Computed values

## Ti3B4Sb (P-6m2), element: Sb
PBEsol, harmonic results
PBEsol rms displacement of Sb along one axis at 298 K: 0.064 Å

## half-Heusler LiMgSb (F-43m), element: Sb
PBEsol, harmonic results
PBEsol rms displacement of Sb along one axis at 298 K: 0.103 Å

## ZrPdSb (P63mc), element: Sb
PBEsol, harmonic results
PBEsol rms displacement of Sb along one axis at 298 K: 0.081 Å